DFT results

formula; symmetry; system; method; remark; result
amorphous Ga-Zn oxide (Ga:Zn = 1:1); -; "O atom (neighbours Ga at 1.81 Å (which has 4 O), Ga at 1.84 Å (3 O), Zn at 2.03 Å (5 O); 3.06 Å from the defect) at an O vacancy holding one H (charge 0; as H on metal; the missing O was bonded to 2 Ga and 1 Zn; nearest metals Ga at 1.8 Å, Ga at 2.0 Å, Zn at 2.4 Å, Ga at 3.6 Å and Ga at 3.7 Å)"; HSE06 on r²SCAN geometries; "not checked against measurements; a learned potential made the glass; this form is never the stable one in HSE06"; "¹⁷O Fermi contact term -43.8 MHz; smallest-magnitude principal value of the ¹⁷O hyperfine tensor -32.5 MHz; ¹⁷O hyperfine principal value (intermediate in magnitude) -33.0 MHz; largest-magnitude ¹⁷O A-tensor principal component -65.9 MHz"
a-InGaZnO (In:Ga:Zn = 2:1:1); -; "O atom (of a hydroxyl; neighbours Ga at 2.06 Å (which has 5 O), In at 2.12 Å (5 O), Zn at 2.21 Å (4 O); H at 0.980 Å; 0.98 Å from the defect) at interstitial H (charge -1; as a hydroxyl; nearest metals In at 2.5 Å, Zn at 2.6 Å, Ga at 2.6 Å, In at 2.6 Å and In at 3.0 Å)"; r²SCAN ΔSCF; "a learned potential made the glass; it may ionize in a larger cell; metals trap two of the electrons, and in HSE06 such forms are almost never as stable as charge +1; includes a lasting rearrangement of the glass; without the cell's charged background, about 0.2 eV higher per unit of positive charge"; oxygen 1s core-level binding energy minus its mean value in the film without defects 1.27 eV
gaseous Rh(C5Me5)(CO)⁻; -; anion of: carbonyl(pentamethylcyclopentadienyl)rhodium; ωB97M-V//ωB97X-D3(BJ); -; GS spin multiplicity 2
amorphous InGaZnO4 of low density (5.53 g/cm³); -; O atom (bonded to 4 In at 2.11 to 2.56 Å), defect-free, quenched sample 5; LAK on r²SCAN geometries; "such values missed their lab check; a learned potential made the glass"; ¹⁷O quadrupolar coupling constant C_Q 2.01 MHz
reaction Ir(acac)3* → Ir(CH3C(O)CC(CH3)O)(acac)2* + H* on Ir(111) precovered with 3.7 NH per nm²; -; 1.61 nm² cell, acac: acetylacetonate; harmonic transition-state theory on r²SCAN+rVV10//rev-vdW-DF2; "the same calculation in rev-vdW-DF2 missed its lab check on clean surfaces' barriers; the layer rearranges into a higher form than its reference, and a lower one may exist; the search may have missed a lower arrangement of the layer; may be too fast, as any rise to the separated fragments isn't counted"; "decadic logarithm of the forward rate coefficient in s⁻¹ at 200 °C 11.5; decadic logarithm of the forward rate coefficient in s⁻¹ at 300 °C 11.1; decadic logarithm of the forward rate coefficient in s⁻¹ at 400 °C 10.9"
β-Si3N4(0001) with 6.0 NH2/nm² and 6.0 NH/nm²; -; band of the antisymmetric C-H stretch of CH3 bonded to Si (4 modes per cell) at the reacting site after the step N-H* + SiMe2(NMe2)2 → N-SiMe2(NMe2)* + HNMe2, 1.5 nm² cell; GGA-PBEsol; the product may have lower forms; d_avg of the bonds involved in the stretching mode 1.104 angstrom
gas-phase dissociation nPr → CH3CH2CH + H; -; parent molecule: propyl radical; PBE0-D3(BJ)//ωB97X-D3(BJ); "not checked against measurements; a ground state's spin is unsure"; bond dissociation energy at 0 K 4.50 eV
a-Al2O3 with an OH site density of 7.2 sites/nm²; -; "reaction O-H* + MoCl5 → O-MoCl4* + HCl at a full inhibitor layer of butylsilane (bound by SiH3(nBu) + H* → SiC4H11* + H2; 2.7 per nm²), less one molecule per cell,, 1.11 nm² cell, gas at 10 Pa"; transition-state theory on optB88-vdW//r²SCAN+rVV10; "not checked against measurements; one patch of a glass that a learned potential made; the slab has a lower form; with estimated vibrations"; "log10 of the net rate per site in s⁻¹ at 250 °C, ignoring competing reactions 2.1; log10 of the net rate per site in s⁻¹ at 400 °C, ignoring competing reactions 1.4; log10 of the net rate per site in s⁻¹ at 550 °C, ignoring competing reactions 1.0"
a-SiO2 with an OH site density of 4.1 sites/nm²; -; "reaction O-H* + Hf(MeCp)2Me(OMe) → O-Hf(MeCp)2(OMe)* + CH4 (Hf(MeCp)2Me(OMe) = methoxo(methyl)bis(methylcyclopentadienyl)hafnium) at a full inhibitor layer of bis(dimethylamino)dimethylsilane (bound by SiMe2(NMe2)2 + H* → SiC4H12N* + C2H7N; 2.1 per nm²), 1.45 nm² cell, gas at 10 Pa"; transition-state theory on rev-vdW-DF2//r²SCAN+rVV10; "not checked against measurements; one patch of a glass that a learned potential made; the slab has a lower form; with estimated vibrations"; "Arrhenius activation energy referenced to the adsorbed state at 250 °C 1.49 eV; log10 of the first-order rate constant for reaction of the adsorbed species, in s⁻¹, at 250 °C -1.6; log10(k_−1/s⁻¹) for the reverse step at 250 °C 8.7; log10 of the reactive sticking probability at 250 °C -13.0"
aqueous cleavage of the Hf-O bond of Hf(OH)3-OAl(OH)2(H2O) (a cluster model of doped or mixed HfO2) by H3PO4; -; 3 further explicit waters, etchant at 1 mol/L, a path on which the metal first binds the new group; ωB97M-V/SMD//B3LYP-D4; "this method missed its lab check; includes the metal's uptake of water; the metal may hold too few waters; forms with a further bridge, which can be much lower, were left out"; "reactant-complex free energy at 25 °C, referenced to the free reactants -31.5 kJ mol⁻¹; relative Gibbs energy of intermediate 1 (bond intact, new group other than H2O on the metal center, 25 °C, separated reactants = 0) -74.5 kJ mol⁻¹; ΔG of TS2 vs. separated reactants (H transfer, 25 °C) -54.7 kJ mol⁻¹; relative Gibbs energy ΔG of INT2 (bond uncleaved, incoming non-water group bound to the metal, 25 °C, separated reactants as zero) -123.5 kJ mol⁻¹; free energy at 25 °C of the third activated complex (cleavage of the Hf-O bond) with the separated reactants taken as zero -57.3 kJ mol⁻¹; G_rel of the product complex (25 °C, reference: infinitely separated reactants) -63.2 kJ mol⁻¹"
otherwise H-terminated Si(001)-2×1; -; band of the symmetric Ge-H stretch of GeH3 bonded to Ge (one mode per cell) at the reacting site after the step GeH4(g) → GeH3* + H* (at the two atoms of one dimer (bare Ge and bare Ge)), 2.4 nm² cell; rev-vdW-DF2; the product may have lower forms; d_avg of the bonds involved in the stretching mode 1.542 angstrom
the (32-51) twin boundary in WC-type MoP; -; -; r²SCAN; -; maximum interstitial hole radius (hole center to nearest nucleus) 2.27 angstrom
gas-phase ion-pair formation e⁻ + CoCp(CO)(N2) → Co(CO)(N2)⁺ + Cp⁻ + e⁻; -; -; r²SCAN-D4//ωB97X-D3(BJ); "not checked against measurements; a ground state's spin is unsure"; thermodynamic energy threshold E_thr at 0 K 8.85 eV
C2H6/PtSi(011), Si-terminated, axes b < a < c; -; -; r²SCAN+rVV10//rev-vdW-DF2; the same calculation in rev-vdW-DF2 missed its lab check; "adsorption energy (negative values indicate binding) -0.26 eV; formation energy referenced to gas-phase CH4 and H2 0.54 eV"
gas-phase abstraction Ru(PhEt)(chd) + OH → Ru(cyclo[CH2CHCHCHCHCH])(PhEt) + H2O; -; PhEt: ethylbenzene, chd: 1,3-cyclohexadiene; transition-state theory with Eckart tunneling on PW6B95-D3(BJ)//ωB97X-D3(BJ); "not checked against measurements; in ωB97M-V at 300 °C it's limited by collisions, so only an upper bound; part of the path wasn't followed, so the barrier may be higher; overstated, as the saddle lies below the reactants"; "log10 rate constant (cm3 molecule-1 s-1, 100 °C, high-P limit) -9.3; log10 rate constant (cm3 molecule-1 s-1, 200 °C, high-P limit) -9.2; log10 rate constant (cm3 molecule-1 s-1, 300 °C, high-P limit) -9.2; log10 rate constant (cm3 molecule-1 s-1, 400 °C, high-P limit) -9.3"
RuHCl3 adsorbed on Al-terminated RuAl(100); -; -; r²SCAN+rVV10//rev-vdW-DF2; the same calculation in rev-vdW-DF2 missed its lab check; formation energy referenced to solid Ru and gas-phase HCl and H2 -4.46 eV
substitutional Ag at the Si site 2.6 Å below the Si-terminated (011) surface of MnP-type RhSi; -; axes b < a < c; r²SCAN+rVV10 on rescaled rev-vdW-DF2 geometries; the same calculation in rev-vdW-DF2 missed its lab check on pure metals; "formation energy of substitutional Ag on the Si site (referenced to the elemental solids) 3.53 eV; impurity segregation energy, E(this site) − E(same site type 4.2 Å deep) -0.14 eV"
amorphous indium-zinc oxide (1:1 In:Zn); -; O atom (bonded to 3 In and 1 Zn at 2.00 to 2.25 Å), defect-free, quenched sample 2; r²SCAN with semicore states; "such values missed their lab check; a learned potential made the glass"; ¹⁷O quadrupolar coupling constant C_Q 2.37 MHz
isolated neutral Be–Co diatomic system; -; lowest electronic state found, head-on collision, by centre-of-mass energy; scalar-relativistic LDA; not checked against measurements; "r_min(E = 1 eV) 1.290 angstrom; r_min(E = 3 eV) 1.206 angstrom; r_min(E = 10 eV) 1.041 angstrom; r_min(E = 30 eV) 0.846 angstrom; r_min(E = 100 eV) 0.644 angstrom; r_min(E = 300 eV) 0.460 angstrom"
gas-phase dissociative ionization e⁻ + InMe3(NCMe) → InMe3 + MeCN⁺ + 2 e⁻; -; NCMe: acetonitrile; r²SCAN-D4//ωB97X-D3(BJ); not checked against measurements; thermodynamic energy threshold E_thr at 0 K 12.15 eV
freestanding (-101)-oriented monoclinic ZrO2 (P21/c) thin film with a thickness of 8 cation layers; -; with 2 H2O taken up on each face per 35 Å² cell; LDA on r²SCAN+rVV10 geometries; "not checked against measurements; sensitive to the arrangement of H"; abs(E_vac(top face) − E_vac(bottom face)) 0.00 eV
tetragonal P42/nmc phase of ZrO2 with Sn on 6.25% of the cation sublattice and charge-uncompensated vacancies on 1.56% of the O sublattice; -; stress-free, one quasi-random Zr30Sn2O63 cell; r²SCAN; not checked against measurements; direction-averaged optical permittivity 5.12
SnRhY; P-62m; r2SCAN structure; LAK + Boltzmann transport with a constant relaxation time; "the same calculation in r2SCAN missed its lab check on Hall coefficients for a constant mean free path; a component's sign depends on the scattering that is assumed; so anisotropic that a polycrystal's value can lie far from the mean"; "normal Hall coefficient at 295 K (low field along a, negative for n-type conduction) 1.43 ×10⁻¹⁰ m³/C; ordinary Hall resistivity per unit field ρ_H/B at 295 K for weak B along c (negative for electron-like conduction) 12.5 ×10⁻¹⁰ m³/C; direction-averaged ordinary low-field Hall coefficient R_H at 295 K (negative for electrons) 5.12 ×10⁻¹⁰ m³/C"
OH surface species on an Al3Ti(110) slab with aluminum termination; -; -; rev-vdW-DF2; -; "net charge of the adsorbed species by Bader analysis -0.96 e; ΔΦ upon adsorption (1 adsorbate per 1.4 nm²) -0.18 eV; ω_max of the adsorbate (harmonic) 3572 cm⁻¹"
SiHF2* → SiHF* + F* on Ru/Si-terminated RuSi(110) with the CsCl structure; -; -; rev-vdW-DF2; this method missed its lab check; forward activation barrier from the adsorbed reactant 1.28 eV
oxygen vacancy with incorporated chlorine near the interface between amorphous HfO2 and the amorphous In2O3 beneath it; -; 2.4 Å into the amorphous In2O3 from interface 1; HSE; one site in one model; "net spin magnetic moment in charge state +1 0.00 μB; closest-neighbor bond length of the Cl atom, to In, charge state +1 2.476 angstrom; IAO partial charge on Cl (charge state +1) -0.08 e"
theta-Ga2Cu; -; averaged over orientations, single crystal with fully diffuse surfaces; PBEsol + a Boltzmann size-effect model; "not checked against measurements; its bulk resistivity comes from a calculation that missed its lab check"; "295 K resistivity of a square nanowire, 5 nm × 5 nm cross-section 26.8 μΩ·cm; 295 K resistivity of a square nanowire, 10 nm × 10 nm cross-section 16.8 μΩ·cm; 295 K resistivity of a square nanowire, 20 nm × 20 nm cross-section 11.8 μΩ·cm; 295 K resistivity of a square nanowire, 50 nm × 50 nm cross-section 8.80 μΩ·cm"
monoclinic hafnium oxide; -; Co_Hf, net spin 3 μB at charge +2 and 2 μB at charge +1, in a metastable form at charge +2; DD-r²SCAN + one-dimensional multiphonon theory with HSE06 coupling; "the same atoms are lower as another defect; the spin is unsure; the carrier changes its orbital on the way; the host also self-traps holes; from an extrapolated curve; such values missed their lab check badly, and real capture can be far faster"; hole trapping cross-section at 300 K, direct multiphonon mechanism, trap charge +1 before capture 2.4e-17 cm²
clean Mo(110) surface; -; "reaction MeSH → CH3S* + H* (by C-H scission; MeSH = methanethiol), 1.12 nm² cell, gas at 10 Pa"; transition-state theory on r²SCAN+rVV10; "this method missed its lab check on sticking probabilities; with estimated vibrations"; "lg(A/s⁻¹) for the forward reaction of the adsorbed reactant, T = 250 °C 13.8; log10 of the first-order rate constant for reaction of the adsorbed species, in s⁻¹, at 250 °C 7.1"
quartz-type germanium dioxide; -; P_O, with chemical potentials relative to the elements of 0 eV for P and 0 eV for O; r²SCAN with HSE06 band edges; "an unsure finite-size correction; not checked against measurements"; "ΔE_f(q = +5) with the Fermi energy at the VBM -5.91 eV; ΔE_f(q = +4) with the Fermi energy at the VBM -4.82 eV; ΔE_f(q = +3) with the Fermi energy at the VBM -3.29 eV"
MoCl5 adsorbed on W(110)-(2×1)-O with 0.5 ML O in threefold hollows; -; coverage 0.88 per nm², intact; rev-vdW-DF2; "not checked against measurements; at best metastable, as a reacted form is lower in r2SCAN+rVV10"; E_ads (negative for stable adsorption) -1.89 eV
wurtzite AlN; P63mc; Sr on Al's site, charge -1, atom: N with 3 Al at 1.82 Å and 1 Sr at 2.30 Å, 2.3 Å from the defect; HSE06 ΔSCF on r²SCAN geometries; such values missed their lab check; N 1s core-level shift relative to the perfect crystal -1.63 eV